First-principles data

gas-phase reaction Mo(OiPr)6 → Mo(OH)(OiPr)5 + propene
functional: PBE0-D3(BJ)
absolute value of the TS imaginary frequency: 935 cm^-1
length of the C-H bond being cleaved at the first-order saddle point: 1.215 Å
length of the O-C bond being cleaved at the first-order saddle point: 2.304 Å
R_TS(O-H) for bond formation: 1.569 Å

gas-phase reaction Si(NH2)2(NMe2)2 → Si(NH2)(NMe2)2 + NH2
functional: r2SCAN-D4//PBE0-D3(BJ)
remark: not checked against measurements
bond dissociation enthalpy at 298 K: 435.3 kJ/mol

aluminum nitride (AlN), tantalum substitutional on aluminum
functional: r2SCAN with HSE06 band edges
remark: such peaks were too low in GaN
luminescence band maximum for radiative capture of a hole by the defect with charge +1: 2.62 eV

As2Se3 [C2/m], interstitial W, in the growth that favours it most, with chemical potentials relative to the elements of -1.43 eV for W
functional: r2SCAN+rVV10 with HSE06 band edges
remark: a lower state may be missing; not checked against measurements
formation energy (charge -1, Fermi level at VBM): 4.11 eV
formation energy (charge -2, Fermi level at VBM): 4.96 eV
formation energy with the Fermi level at midgap: 3.11 eV

Co_6 cluster adsorbed on Ru(0001), lowest-energy 3D or upright configuration
functional: r2SCAN+rVV10
remark: the program warned about an electronic state
closest Co···Co contact within the cluster: 2.23 Å
shortest bond length to surface Ru: 2.44 Å
Q_Bader of the cluster: 0.66 e
sum of the Hirshfeld spin moments of the cluster atoms: 12.6 μ_B
cluster/support interaction energy with the isolated cluster kept at its adsorbed geometry (positive for attraction): 13.13 eV

(In, Ta) co-doped rutile TiO₂ with 2 In and 2 Ta on Ti sites in 8 formula units, lowest arrangement found, stress-free, space group Ima2, the ideal rutile cell's axes a ≤ b
functional: PBEsol on r2SCAN+rVV10 geometries
remark: not checked against measurements
mean Born effective charge Z*_aa of In: 3.65 e
average In Born charge Z* parallel to b: 3.65 e
⟨Z*_cc⟩ of In: 4.10 e
mean Born effective charge Z*_aa of O: -2.81 e
average O Born charge Z* parallel to b: -2.81 e
⟨Z*_cc⟩ of O: -3.20 e

Ge(001)-2×1 surface without adsorbates, band of the rock of SiH2 bonded to Ge and Si (mixed with the rock of SiH3 bonded to Si; one mode per cell) at the reacting site after the step Si2H6(g) → Si2H5* + H* (at neighbouring atoms of two dimers in one row (bare Ge and bare Ge)), cell covering 2.6 square nanometres
functional: r2SCAN+rVV10
remark: the product may have lower forms
ω_harm: 348 cm^-1
ω_harm (D in place of H): 253 cm^-1

dissociation of adsorbed CH₃CCH₂ into adsorbed CH₂CCH₂ and H on the Al/Ir-terminated IrAl(110) surface
functional: optB88-vdW//rev-vdW-DF2
remark: the same calculation in rev-vdW-DF2 missed its lab check
barrier height from the adsorbed reactant to the transition state: 0.71 eV

hafnium oxide (HfO₂) [Pca2₁], nitrogen–hydrogen defect pair (N_O–Hᵢ), most stable geometry for each charge state
functional: hybrid DFT (HSE06)
remark: not checked against measurements
P_min (q = 0), lowest principal value of the elastic dipole tensor P_ij (P > 0 for expansion): 1.2 eV
middle principal value of the elastic dipole tensor P_ij at q = 0 (positive = expands the crystal): 4.0 eV
largest principal value of the elastic dipole tensor in charge state 0 (positive for lattice expansion): 5.2 eV

methyl-functionalized amorphous SiO₂ (model of SiOCH) with 2.8 Si-CH₃/nm² and 1.4 OH/nm², reaction O-[C3H9Si]* + Ru(EtCp)2 → O-Ru(EtCp)* + [C3H9Si]EtCp (Ru(EtCp)2 = bis(ethylcyclopentadienyl)ruthenium) at a full inhibitor layer of hexamethyldisilazane (bound by SiMe3(NHSiMe3) + H* → SiC3H9* + SiC3H11N; 0.7 per nm²), cell footprint 1.45 nm², gas pressure set to 10 Pa
functional: transition-state theory on HSE06-D3(BJ)//r2SCAN+rVV10
remark: not checked against measurements; from a constrained structure, not a true saddle; one patch of a glass that a learned potential made; the final products' energy is unknown; the slab may have a lower form; with estimated vibrations
log10 of net reaction events per site per second at 150 °C, disregarding competing reactions: -46.9
log10 of net reaction events per site per second at 250 °C, disregarding competing reactions: -38.2
log10 of net reaction events per site per second at 350 °C, disregarding competing reactions: -32.2

process SnF₂Cl(g) + e⁻ → SnF₂(g) + Cl⁺(g) + 2e⁻
functional: CCSD(T)//ωB97X-D3(BJ)
remark: not checked against measurements
thermodynamic energy threshold E_thr at 0 K: 14.39 eV

gas-phase dissociative ionization e⁻ + BEtCl2 → BEtCl + Cl⁺ + 2 e⁻
functional: ωB97M-V//ωB97X-D3(BJ)
remark: not checked against measurements
thermodynamic energy threshold E_thr at 0 K: 18.30 eV

a-In–Ga–Zn–O with cation ratio In:Ga:Zn = 2:1:2, O atom (neighbours Zn at 1.90 Å (which has 4 O), Zn at 2.05 Å (4 O), In at 2.14 Å (6 O); 2.98 Å from the defect) at an O vacancy (charge +2; the missing O was bonded to 1 In, 1 Ga and 1 Zn; nearest metals Zn at 2.3 Å, Ga at 2.7 Å, In at 3.0 Å, In at 3.1 Å and Ga at 3.4 Å), 1 eV broadening, energies calibrated against the measured ZnO peak
functional: r2SCAN with a full core hole
remark: such values missed their lab check; a learned potential made the glass
E_onset (O K-edge, σ = 0.25 Mb): 531.36 eV
O K-edge absorption centroid position in the 528–548 eV window: 538.09 eV
O K-edge XAS peak position (1st of 4 peaks): 533.1 eV
energy of the 2nd of 4 peaks in the O K-edge XANES: 534.8 eV
energy of the 3rd of 4 absorption maxima at the oxygen K edge: 537.1 eV
O K-edge XANES peak energy (peak 4 of 4): 542.8 eV

bond scission in a free SO(OH)₂ molecule to form SO(OH) and OH, parent molecule: sulfurous acid
functional: CCSD(T)//ωB97X-D3(BJ)
remark: not checked against measurements
energy required to break the bond at T = 0 K: 3.14 eV

(111)-oriented palladium with a clean surface, etch step CH3F(g) → CH3 (on 1 Pd) + F (on 3 Pd) (CH3F breaking its C-F bond), simulation cell with a 1.05 nm² cross-section parallel to the surface
functional: RPBE//r2SCAN+rVV10
remark: not checked against measurements; its electronic state is in doubt
activation energy E_a, referenced to the adsorbed state: 1.89 eV
E_TS − E_separated reactants: 2.12 eV
E_b,rev: 1.41 eV
overall barrier height, max(E_j − E_i) for state j after state i: 2.12 eV

melt-quenched amorphous InGaZnO₄ (quench rate 270 K/ps), Zn atom (bonded to 4 O; 3.96 Å from the defect) at an O vacancy holding two H (charge +2; as one H on metal and a hydroxyl; the missing O was bonded to 1 In, 1 Ga and 2 Zn; nearest metals Ga at 1.8 Å, In at 2.1 Å, Zn at 2.4 Å, Zn at 2.5 Å and In at 3.5 Å)
functional: LAK on r2SCAN geometries
remark: such values missed their lab check; a learned potential made the glass
⁶⁷Zn quadrupole coupling constant (C_Q): 24.3 MHz

gaseous InH2I, name: dihydridoiodoindium
functional: PBE0-D3(BJ)//ωB97X-D3(BJ)
remark: not checked against measurements; probably a little low, as the bonds to iodine come out too short
vertical first electron affinity: 0.59 eV
first VDE of the corresponding monoanion: 1.99 eV

the reaction CoI2* → CoI* + I* on Co/Si-terminated CoSi(100)
functional: harmonic transition-state theory on rev-vdW-DF2
remark: this method missed its lab check on barriers
decadic logarithm of the forward rate coefficient in s⁻¹ at 200 °C: 5.0
decadic logarithm of the forward rate coefficient in s⁻¹ at 300 °C: 6.3
decadic logarithm of the forward rate coefficient in s⁻¹ at 400 °C: 7.2
log10 of the backward rate constant in site⁻¹ s⁻¹ at 300 °C and unit coverages: 11.2

aqueous [SbCl5]²⁻, square pyramidal, singlet
functional: ωB97M-V/SMD//B3LYP-D4 with no outer waters
IAO-derived charge on the antimony atom: 1.20 e
average intrinsic atomic orbital (IAO) charge per Cl ligand: -0.64 e

polar dissociation of [CuCl]2(g) into CuCl⁺ and CuCl⁻ by electron impact
functional: B2GP-PLYP-D3(BJ)//ωB97X-D3(BJ)
remark: not checked against measurements
thermodynamic energy threshold E_thr at 0 K: 11.03 eV

the gas-phase reaction CoCp(C2H4)2 → Co(C2H4)2 + Cp
functional: r2SCAN-D4//PBE0-D3(BJ)
remark: not checked against measurements
bond dissociation enthalpy at 298 K: 293.8 kJ/mol

gas-phase reaction SnMe3(SMe) → SnMe3 + SMe
functional: a collision-limit estimate on ωB97M-V//PBE0-D3(BJ)
remark: not checked against measurements
upper-bound log10 k(p→∞) at 200 °C, with k in s⁻¹: -14.7
upper-bound log10 k(p→∞) at 300 °C, with k in s⁻¹: -9.0
upper-bound log10 k(p→∞) at 400 °C, with k in s⁻¹: -4.9

titanium carbide (TiC) [Fm3̄m], silicon diffusion via vacancies, substitutional on the Ti site, paired with V_Ti
functional: HSE06 on r2SCAN geometries
remark: not checked against measurements; an upper bound; a lower path may be missing; a hybrid on so coarse a k-mesh is unreliable in a metal; activation energies built on it missed their lab check
barrier to long-range 3D migration: 5.08 eV

gaseous Sb(OEt)3, name: triethoxoantimony
functional: ωB97X-D3(BJ)
q_Hirshfeld(Sb): 0.60 e
least positive Hirshfeld charge on one ethoxo ligand: -0.20 e
most positive Hirshfeld charge on one ethoxo ligand: -0.19 e

gas-phase reaction [SbF3]2 → 2 SbF3
functional: ωB97M-V//PBE0-D3(BJ)
remark: not checked against measurements; the dimer is a loose pair
enthalpy change of dissociation at 298 K: 46.3 kJ/mol
Δ_rG (298 K, 1 bar): 3 kJ/mol
Δ_rG (500 K, 1 bar): -30 kJ/mol
Δ_rG (700 K, 1 bar): -63 kJ/mol

Mo(110), with half a layer of O in threefold hollows (2×1), intact adsorbed BF3, coverage 0.89 per nm²
functional: r2SCAN on r2SCAN+rVV10 geometries
WF after adsorption: 5.77 eV

monolayer MoS2 on a polar monolayer of CuBiP2S6, 2×2 on 1×1 cells, the polar layer strained to fit, as the polar layer's dipole switches from away from MoS2 to toward it
functional: r2SCAN+rVV10
remark: not checked against measurements
(E_final − E_initial)/A: -1.38 meV/Å²
change in electrostatic potential discontinuity (vacuum above the slab minus vacuum below it): 0.551 V
mean electrostatic potential shift Δφ at the atoms of MoS₂ minus that at the atoms of the polar layer: 0.277 V

amorphous Ta2O5, reaction Ta-O + NH3 → Ta-NH2 + H-O of one molecule with one Ta-O bond, at one 2.04 Å bond picked for a low transition state, with the attacked Ta bonded to 6 O, and the leaving O to 2 Ta at an angle of 110° to the bond
functional: r2SCAN+rVV10
remark: a learned potential made the glass; other bonds change too; the attacked bond doesn't fully break
zero-point energy (ZPE) contribution to the transition state energy, referenced to the isolated molecule and the empty glass: 0.06 eV
ZPE correction to the reaction energy (from the gas-phase molecule and pristine glass): 0.10 eV

(011̄2)-oriented Cr₂O₃ with a clean surface, reaction Cr* + Hhfac(g) → Cr(hfac)* + H* (on O) at a top Cr atom (originally bonded to 5 O), simulation cell with a 1.32 nm² cross-section parallel to the surface
functional: ωB97M-V//r2SCAN+rVV10
remark: not checked against measurements
ΔE of ligand uptake: -3.32 eV

C on O's site in a stack of amorphous SiO2 between W(110) electrodes with 1.8 more O per nm², 1.2 Å from the electrode's outer plane at interface 1, at a site bonded to 1 Si + 2 W, 8.8×10¹³ per cm²
functional: LAK
remark: one site in one model; unstable Bader basins
number of electrons transferred from the defect to the electrode (Bader): -0.55
Bader partial charge of C: -2.00 e

OH/NH-covered β-Si₃N₄(0001), with 6.0 OH nm⁻² and 6.0 NH nm⁻², reaction RuCpEt(CO)2 → Ru(C5H5)Et(CO)* + CO (RuCpEt(CO)2 = dicarbonyl(cyclopentadienyl)(ethyl)ruthenium), cell footprint 1.50 nm²
functional: ωB97M-V//r2SCAN+rVV10
remark: not checked against measurements; the slab has a lower form
adsorbed-product state energy with respect to the isolated reactants: 0.61 eV
reaction energy including product desorption, relative to the separated reactants: 0.72 eV
byproduct desorption energy, E_des: 0.11 eV

gaseous Bi(OMe), name: methoxobismuth
functional: ωB97M-V//ωB97X-D3(BJ)
remark: not checked against measurements
ionisation energy (vertical): 7.68 eV
adiabatic ionization energy (AIE): 7.60 eV
vertical first electron affinity: 1.16 eV
adiabatic EA: 1.33 eV
first VDE of the corresponding monoanion: 1.34 eV